[G0W0@r²SCAN, with spin-orbit coupling where it matters, averaged at 300 K, over all directions] BaIn2P2 (P63/mmc): avg. mh* at the G0W0 level = 0.174 m0